DFT results

Q: What does DFT (r2SCAN) give for Ba5CaP3 (P31m)?
A: The cell volume per atom is 48.7 A^3/atom.

Task: estimate the DFT (r2SCAN) result for Fe3Al7N10 (R3m).
Answer: cell volume per atom 10.6 A^3/atom